Simulation summary

compound  space group  system  method  result
Mo6CoAg  Pm-3, #200  neutral silver-on-cobalt antisite defect (Ag_Co), 32-atom cell  HSE  electronic DOS in a window of about ±0.4 eV centered on the Fermi energy 0.571 states/eV per atom; degree of spin polarisation around EF -0.96 %
BeCdSe2  Pna21  (010) surface, 11.9 Å film  MACE-MPA-0+D3(BJ) (machine-learned potential)  surface energy per unit area 0.52 J m⁻²
CoTeBr  C2/m, #12  2D form, 2 layers  optPBE-vdW  electron affinity χ 4.63 eV
Mg3Sn2ZnO6  Pm  N substituting for O (next to 1 Mg and 3 Sn), 1 in 24  r2SCAN+D3(BJ)  ΔE_sub 4.18 eV